Computed values

Within r²SCAN, $\mathrm{Ag_{Sc}}$ in wolframite-type scandium tantalate (25% Ag doping) is found to have a net spin moment of the cell of 2 μB and a largest spin moment on one atom of 0.810 μB. Within r²SCAN, $\mathrm{Zn_{Al}}$ (site 2 of 2) in Al$_2$B$_4$N$_5$As [R3, #146] (sublattice concentration 1/8) is found to have a net spin moment of the cell of 1 μB and a largest spin moment on one atom of 0.138 μB. Within PBEsol, $\mathrm{Al_{Co}}^{0}$ in Co$_2$AlGe [Fm$\bar{3}$m, #225] (32 atoms/cell) (remark: doubtful) is found to have a net spin moment of the cell of 8.792 μB. Within HLE16, N substituting for O (site 4 of 6) in RbMnO2 [P-1] (1 in 12) (remark: not the ground state; doubtful) is found to have a net spin moment of the cell of 23 μB and a largest spin moment on one atom of 4.083 μB.